When a (100) film of V4Rh5 (about 8 Å thick ({110} on the underlying cubic axes)) is calculated with MS-B86bl, the N(E) within ~0.2 eV of EF is 1.197 states/eV per atom. When Y3In3Se2S4 in P1 is calculated with HSE06 (remark: doubtful: it includes the strain energy of another functional's geometry), the YInSe2–YInS2 mixing energy (R3m endmembers as reference) is 0.833 meV per atom. When HfTi2Fe3IrRh2Ga3 in Cm is calculated with MACE-MPA-0 (machine-learned potential), the Hill shear modulus is 83.45 GPa, the Young's modulus (Voigt–Reuss–Hill average) is 217.8 GPa, the maximum zone-centre vibrational frequency of the computational cell is 234.7 1/cm, the HfTi2Fe3Rh3Ga3–HfTi2Fe3Ir3Ga3 mixing energy (Imm2 endmembers as reference) is -0.434 meV per atom, the Poisson's ratio (Hill) is 0.305 and the aggregate compressional wave velocity VP is 5.337 km s⁻¹. When the (1 0 0) facet of Rb2VCl3F in Immm (10.5 Å thick layer) is calculated with BEEF-vdW (remark: not the ground state; doubtful: it includes the strain energy of another functional's geometry), the surface energy σ is 0.3 J/m^2. We ran PBEsol on Nb8V2Mo in C2/m and found that its incompressibility is 190 GPa. We ran TASK on a film with its surfaces parallel to the (0001) planes of Ir (~13 Å thick, outermost Ir replaced by Pd) and found that its calculated VBM–CBM gap is 0.0 eV. When ZrAl2Si in I4/mmm is calculated with r2SCAN, the E_f is -0.5 eV/atom. When the (1 0 0) facet of Na2AgCl3 in I4/mmm (7.8 Å thick layer) is calculated with HSE06, the calculated smallest direct gap is 3.861 eV.